Computed values

1. Ba4SeS3 (Cmmm), holes: HSE06+SOC Seebeck coefficient at 900 K and a carrier concentration of 1e+18 cm⁻³ 762 μV K⁻¹, Seebeck coefficient at 900 K and a carrier concentration of 1e+19 cm⁻³ 564 μV K⁻¹, Seebeck coefficient at 900 K and a carrier concentration of 1e+20 cm⁻³ 369 μV K⁻¹, Seebeck coefficient at 900 K and a carrier concentration of 1e+21 cm⁻³ 190 μV K⁻¹